Calculated properties

diamond cubic silicon, In–O complex (In<sub>Si</sub>–O<sub>i</sub>), total magnetic moment 1 μB for q = 0 and 0 μB for q = -1 / DD-r2SCAN (remark: the pair isn't bound at some charges) / configuration-coordinate difference ΔQ between the q = 0 and q = -1 equilibrium geometries 4.60 amu^½ Å / ΔR<sub>max</sub> between charge states 0 and -1 0.89 Å